According to Stillinger-Weber (force field), Cd2SSe in P3m1 (+1.6% biaxial strain in the (10-10) plane) has an energy relative to the unstrained cell of 4.906 meV/atom and a mean in-plane stress, positive in tension of 1.829 GPa.

According to MACE-MPA-0 (machine-learned potential), Al3As3B2P2 in R3m ((11-20) in-plane biaxial strain of -3%, no out-of-plane cell relaxation) has an energy relative to the unstrained cell of 21.42 meV/atom and a mean in-plane stress, positive in tension of -6.488 GPa.

At the PET-OMAD-S (machine-learned potential) level, AlGa2Sb3 in P3m1 (+0.8% equibiaxial strain in (0001)) shows an energy relative to the unstrained cell of 1.203 meV/atom and a mean in-plane stress, positive in tension of 0.838 GPa.

At the rev-vdW-DF2 level, O4SiSn in Cmmm ((001) in-plane biaxial strain of +1.5%, no out-of-plane cell relaxation) shows an energy relative to the unstrained cell of 6.491 meV/atom and a mean in-plane stress, positive in tension of 6.458 GPa.

According to DFT (LDA), Bi3GeScSe7 in P3m1 (+5.4% [0001]/[11-20] shear strain) (remark: doubtful: this method may have relaxed the cell to another structure than the given one) has an energy relative to the unstrained cell of 4.410 meV/atom and a shear stress of 0.698 GPa.

According to PBE+D3(BJ), GaIn5Se4Te2 in P3m1 (+0.5% [11-20] uniaxial strain) has an energy relative to the unstrained cell of 0.112 meV/atom and a uniaxial stress, positive in tension of 0.254 GPa.

According to MACE-MPA-0 (machine-learned potential), Ba2ZrPbO6 in I4/m (-0.8% biaxial strain in the (001) plane) has an energy relative to the unstrained cell of 1.420 meV/atom and a mean in-plane stress, positive in tension of -1.812 GPa.

According to DFT (PBEsol), Si7Sn in Pm ((001) in-plane biaxial strain of +1%, no out-of-plane cell relaxation) has an energy relative to the unstrained cell of 2.488 meV/atom and a mean in-plane stress, positive in tension of 1.933 GPa.

According to PET-OMAD-S (machine-learned potential), MgNaO4V in Cmcm (-1% [001] uniaxial strain) has an energy relative to the unstrained cell of 0.492 meV/atom and a uniaxial stress, positive in tension of -1.366 GPa.

According to SevenNet-l3i5 (machine-learned potential), SnSb (tin antimonide) in Pmna (-2% equibiaxial strain in (001)) has an energy relative to the unstrained cell of 5.737 meV/atom and a mean in-plane stress, positive in tension of -1.646 GPa.

According to PET-OMat-S+D3(BJ) (machine-learned potential), Se in P3121 (+2.4% biaxial strain in the (0001) plane) has an energy relative to the unstrained cell of 2.618 meV/atom and a mean in-plane stress, positive in tension of 0.684 GPa.

At the PET-MAD-S 1.6 (machine-learned potential) level, Cd4SSe2Te in Pm (-1% equibiaxial strain in (001)) shows an energy relative to the unstrained cell of 1.193 meV/atom and a mean in-plane stress, positive in tension of -0.651 GPa.